Calculated properties

gas-phase abstraction from Ta(CH3)3Cl2 by CF3 to form Ta(CH2)(CH3)2Cl2 and CHF3; ωB97X-D3(BJ); entropy change of the reaction at 298 K and 1 bar: 11.7 J/(mol K); ΣZPE(products) − ΣZPE(reactants): 0.1 kJ mol⁻¹
gas-phase reaction LaCp2(SMe) → LaCp2 + SMe; PBE0-D3(BJ) (remark: not checked against measurements); entropy change of the reaction at 298 K and 1 bar: 168 J/(mol K)